First-principles data

r²SCAN predicts that a fluorine–arsenic defect pair (F_O–As_Si) in alpha-quartz SiO2 in P3221 (charge -2, atom: Si with 3 O at 1.66 to 1.72 Å, 1 F at 1.74 Å and 1 As at 2.50 Å, 1.3 Å from the defect) has a Si Bader charge q (ground state) of 2.82 e and a defect-induced change in the Bader charge on silicon of -0.41 e.